DFT results

formula & case & theory & remark & C_Q(⁷¹Ga) [MHz] \\
\hline
amorphous InGaZnO4 of low density (5.24 g/cm³) & Ga atom (bonded to 4 O; 3.60 Å from the defect) at interstitial H (charge -1; as H on metal; nearest metals Zn at 1.6 Å, Zn at 1.7 Å, In at 3.3 Å, Zn at 3.4 Å and Zn at 3.4 Å) & LAK on r2SCAN geometries & such values missed their lab check; a learned potential made the glass; usually not the lowest form at this charge & 20.3 \\